Computed values

polar orthorhombic Hf$_{0.5}$Zr$_{0.5}$O$_{2}$ (space group 29) with cation-site Be at 3.12% and compensating O vacancies on 1.56% of the O sublattice ((001)-oriented film at +2% epitaxial strain, biaxial, one Zr$_{16}$Hf$_{15}$BeO$_{63}$ special quasirandom structure, uniform switching through the Pbcm phase, oxygen ions passing through the cation planes) was studied in HSE06 on r2SCAN+rVV10 geometries, where its calculated band gap (at the transition state) equals 4.87 eV.